## C15H12O7 in P-1, no. 2
r2SCAN+rVV10 results
m*h (5° off [110]): 25 m0
m*h (3° off [1−10]): 42 m0

## Ti5Ni4Ru in P4/mmm
DFT (r2SCAN) results
orbital-resolved DOS at EF for Ti 3d (eV⁻¹ per Ti atom): 1.31
orbital-resolved DOS at EF for Ni 3d (eV⁻¹ per Ni atom): 0.69
orbital-resolved DOS at EF for Ru 4d (eV⁻¹ per Ru atom): 0.25

## Sc4NiIr2Zn in R-3m, no. 166
DFT (r2SCAN) results
average atomic basin volume of scandium from Bader analysis: 10.3 Å3
average atomic basin volume of nickel from Bader analysis: 18.2 Å3
average atomic basin volume of iridium from Bader analysis: 28.3 Å3
average atomic basin volume of zinc from Bader analysis: 17.9 Å3

## Ca3BiAs in Pmmn, no. 59
r2SCAN+rVV10 results
avg. Bader charge (Ca): 1.39 e
avg. Bader charge (Bi): -2.05 e
avg. Bader charge (As): -2.11 e

## Ti4Mn3Cu in Pmmm
DFT (r2SCAN) results
plasma frequency: 4.36 eV
RMS Fermi velocity: 3.23 ×10⁵ m/s
resistivity–mean free path product (ρλ): 9.42 ×10⁻¹⁶ Ω m²
minimum plasma energy ħω_p: 3.78 eV
largest intraband plasma frequency: 4.82 eV
ρλ product along the best axis: 6.83 ×10⁻¹⁶ Ω m²

## Y2MgCoC in P4/mmm
DFT (r2SCAN) results
shortest Co–C bond length: 1.84 Å
shortest Y–C bond length: 2.54 Å
shortest Y–Mg bond length: 3.14 Å

## Nb2Pt9Cu in P4/mmm, no. 123
DFT (r2SCAN) results
Fermi-level density of states: 0.43 per eV per atom

## CaMnO2 in P4/mmm, no. 123
r2SCAN+U results
Vzz at the Ca nucleus: -0.24 ×10²¹ V/m²
asymmetry parameter η of the Ca EFG tensor: 0.63
Ca NQCC (absolute value): 0.235 MHz
highest nuclear quadrupole resonance frequency of calcium: 0.048 MHz
Vzz at the Mn nucleus: -0.44 ×10²¹ V/m²
asymmetry parameter η of the Mn EFG tensor: 0.18